Formula  Space group  System  Theory  Remark  Surface formation energy [J m-2]
TiW2NbO8  Cmmm  (010) surface, 10.3 Å film  hybrid DFT (HSE06)  doubtful: it includes the strain energy of another functional's geometry  1.18